First-principles data

NbRhCu4 [F-43m], at 3 GPa
functional: r²SCAN
cell parameter a: 6.691 Å
D_calc: 9.979 g cm⁻³
mean nearest-neighbour distance: 2.497 Å
distance from rhodium to the closest atom in its first coordination shell: 2.773 Å
maximum distance from Rh to its first-shell neighbors: 2.897 Å
ΔV/V: -1.402 %

CaZnP [C2/m]
functional: SCAN
calculated direct gap E_g,dir: 1.078 eV

Ca2YZn3 [P4/mmm]
functional: optB88-vdW
heat of formation: -0.36 eV per atom

CdAlSbSe [R3m], under biaxial strain of -2% in the (0001) plane
functional: PBEsol+D3(BJ)
total energy per atom referenced to zero strain: 7.775 meV/atom
average in-plane stress (σ_xx + σ_yy)/2 (tensile > 0): -2.199 GPa

In2B5N4As3 [Cm]
functional: optB86b-vdW
remark: doubtful: it includes the strain energy of another functional's geometry
heat of formation: -0.11 eV per atom

TiSO [P2_12_12]
functional: optB86b-vdW
calculated direct gap E_g,dir: 0.372 eV

InGeTe2 [R-3m]
functional: optB86b-vdW
volume per atom: 28.5 Å³ per atom

TiGaSi [Cmcm]
functional: optPBE-vdW
DOS near E_F (about ±0.2 eV): 0.541 states/eV per atom

tetragonal diplatinum silicide, [110]–[001] shear strain: +5.4%
functional: LDA
lowest zone-center optical phonon frequency (negative if imaginary): 137.8 cm^-1

In2SeS [Cm], under uniaxial strain of +1% in the [010] direction
functional: LDA
calculated band gap E_g: 0.96 eV

MnCdZnO3 [P-3m1]
functional: vdW-DF2
remark: not the ground state
volume per atom: 12.4 Å³ per atom

Hf4C2AsTe [P-6m2]
functional: PBEsol
lowest zone-center optical phonon frequency (negative if imaginary): 75.59 cm^-1
ρ_ph(300 K) in the ab plane: 19.32 μΩ-cm
phonon-induced electrical resistivity in the c direction at 300 K: 56.80 μΩ-cm
total EPC strength λ: 0.294
average distance an electron travels between collisions at 300 K: 8.987 nm

Al5InAs6 [P-31m], -1% uniaxial strain along [1-100]
functional: PET-OMat-S (machine-learned potential)
lowest zone-center optical phonon frequency (negative if imaginary): 51.22 cm^-1

La3In2Si [P-3m1]
functional: PBEsol
DOS near E_F (about ±0.2 eV): 0.507 states/eV per atom
polycrystalline shear modulus in the Voigt-Reuss-Hill approximation: 19.86 GPa
Hill-averaged Young's modulus: 53.49 GPa
C11: 96.23 GPa
C12: 52.14 GPa
C13: 30.66 GPa

CsSrCO3F [P-6m2], +1.5% biaxial (11-20) strain at constant perpendicular cell length
functional: r2SCAN+D3(BJ)-ATM
remark: without LO-TO splitting
highest phonon wavenumber at q = 0 (without LO–TO splitting): 1445 cm^-1

MnCo2Pb [Fm-3m]
functional: PBEsol
volume per atom: 13.5 Å³ per atom

HgZn3STe3 [R3m]
functional: Stillinger-Weber (force field)
bulk modulus: 63 GPa

C2F6S [P2_1/m], under 2 GPa
functional: DD-r2SCANH
calculated band gap E_g: 9.62 eV

TiAuIn [F-43m]
functional: PBEsol
remark: without LO-TO splitting
highest phonon wavenumber at q = 0 (without LO–TO splitting): 199 cm^-1

InGa2N2Sb [Cm]
functional: MACE-MPA-0 (machine-learned potential)
lowest zone-center optical phonon frequency (negative if imaginary): 31.23 cm^-1

CdHg2In3Sb3S3 [Cm]
functional: r²SCAN
volume per atom: 30.8 Å³ per atom

Cs2AgBr [R3m]
functional: B3PW91
calculated direct gap E_g,dir: 2.849 eV

ScYInGa [P4mm], in the unit cell of LaYInGa
functional: PBEsol
ρ_ph(300 K) in the ab plane: 52.73 μΩ-cm
phonon-induced electrical resistivity in the c direction at 300 K: 61.30 μΩ-cm
total EPC strength λ: 0.608
average distance an electron travels between collisions at 300 K: 3.488 nm

AlB5N6 [P3m1], under biaxial strain of +0.75% in the (0001) plane
functional: HSE06
calculated band gap E_g: 5.02 eV